First-principles data

DFT (PBEsol) predicts that TlAgGeF6 in P312, no. 149 (-4.5% biaxial strain in the (0001) plane, other dimensions held) has a lowest zone-centre optic mode frequency (negative when imaginary) of -64.68 cm⁻¹, a mean electronic dielectric constant ε∞ of 2.658, an isotropically averaged refractive index n(λ → ∞) of 1.630 and an extraordinary minus ordinary refractive index of -0.011.
DFT (PBEsol) gives Ga2Al2P3N in P3m1 a lowest zone-centre optic mode frequency (negative when imaginary) of 63.22 cm⁻¹.
r2SCAN meta-GGA gives CsZn2BO3Cl2 in R32 (-1.5% biaxial strain in the (0001) plane, other dimensions held) a lowest zone-centre optic mode frequency (negative when imaginary) of 29.67 cm⁻¹.
DFT (PBEsol) predicts that La2BaSe3 in P-3m1, no. 164 (+1.2% shear strain between [11-20] and [0001]) has a lowest zone-centre optic mode frequency (negative when imaginary) of 73.99 cm⁻¹.
DFT (PBEsol) predicts that GaZn2AuSr in I4mm, no. 107 has a lowest zone-centre optic mode frequency (negative when imaginary) of 53.30 cm⁻¹.
r2SCAN meta-GGA predicts that In3AlS2Se4 in Cm, no. 8 has a lowest zone-centre optic mode frequency (negative when imaginary) of 38.23 cm⁻¹.
optB88-vdW gives GaHgBr4 in P-1, no. 2 a lowest zone-centre optic mode frequency (negative when imaginary) of 16.36 cm⁻¹.
HSE06 hybrid DFT gives C11b PdTi2 (-1.5% uniaxial strain along [100]) a lowest zone-centre optic mode frequency (negative when imaginary) of 149.9 cm⁻¹.
DFT (PBEsol) predicts that HfTiNb8 in Cmmm (+1.5% biaxial strain in the (010) plane) has a lowest zone-centre optic mode frequency (negative when imaginary) of 30.59 cm⁻¹.
rVV10 gives C2H3HgClN in P21/m a lowest zone-centre optic mode frequency (negative when imaginary) of 29.72 cm⁻¹.
DFT (PBEsol) gives BeZn2STe2 in P63mc (-1.5% biaxial strain in the (11-20) plane) a lowest zone-centre optic mode frequency (negative when imaginary) of 27.49 cm⁻¹.
DFT-LDA predicts that MgCoSb in F-43m has a lowest zone-centre optic mode frequency (negative when imaginary) of 196.5 cm⁻¹.
r2SCAN meta-GGA predicts that In2AlRbI6 in R3, no. 146 has a lowest zone-centre optic mode frequency (negative when imaginary) of 24.56 cm⁻¹, a mean electronic dielectric constant ε∞ of 4.243 and an isotropically averaged refractive index n(λ → ∞) of 2.060.
optPBE-vdW gives SnIn in P4/mmm, no. 123 (+2% uniaxial strain along [100], other dimensions held) a lowest zone-centre optic mode frequency (negative when imaginary) of 21.46 cm⁻¹.
Measurements on unstrained ZnTe (sphalerite, F-43m) find an electronic permittivity of 7.28. Measurements on unstrained ZnTe (zincblende, F-43m) find a refractive index of 3.06 (single crystal, at 589 nm, 298 K). DFT (PBEsol) gives wurtzite ZnTe (-1.2% biaxial strain in the (10-10) plane) a lowest zone-centre optic mode frequency (negative when imaginary) of 37.33 cm⁻¹, a mean electronic dielectric constant ε∞ of 8.735 and an isotropically averaged refractive index n(λ → ∞) of 2.956.
PET-MAD-S 1.6 (machine-learned potential) gives TiTaMoAl in Pmmm a lowest zone-centre optic mode frequency (negative when imaginary) of 129.3 cm⁻¹.
HSE06 hybrid DFT predicts that NiAs-type BaO in P63/mmc (-2.4% uniaxial strain along [1-100]) has a lowest zone-centre optic mode frequency (negative when imaginary) of 77.87 cm⁻¹.
HSE06 hybrid DFT predicts that InSc2Mg in Pmmm, no. 47 has a lowest zone-centre optic mode frequency (negative when imaginary) of 119.9 cm⁻¹.
Stillinger-Weber (force field) predicts that Hg3ZnSe4 in R3m (-1% biaxial strain in the (11-20) plane) has a lowest zone-centre optic mode frequency (negative when imaginary) of 30.90 cm⁻¹.
MACE-MPA-0 (machine-learned potential) predicts that Ru2MoNb3 in P4/mmm, no. 123 has a lowest zone-centre optic mode frequency (negative when imaginary) of 82.57 cm⁻¹.
r2SCAN meta-GGA predicts that AlPt2Ta in P4/mmm, no. 123 has a lowest zone-centre optic mode frequency (negative when imaginary) of 84.09 cm⁻¹.
HSE06 hybrid DFT predicts that VRbSe2 in I-4m2, no. 119 has a lowest zone-centre optic mode frequency (negative when imaginary) of 65.38 cm⁻¹.
GFN1-xTB (tight binding) predicts that Nb in Fddd (+0.75% biaxial strain in the (010) plane) (remark: doubtful: it relaxed to a cell whose proportions differ from the given one's by over 8%) has a lowest zone-centre optic mode frequency (negative when imaginary) of 54.43 cm⁻¹.
DFT (PBEsol) gives Cu3Au-type InPt3 (+1.6% biaxial strain in the (111) plane, other dimensions held) a lowest zone-centre optic mode frequency (negative when imaginary) of 91.31 cm⁻¹.